{"compound": "Al5InSbAs5", "space_group": "Cm", "method": "r2SCAN+SOC", "remark": "doubtful: it includes the strain energy of another functional's geometry", "energy relative to the composition-weighted average of In6SbAs5 and Al6SbAs5 in their Cm forms [meV/atom]": 7.359}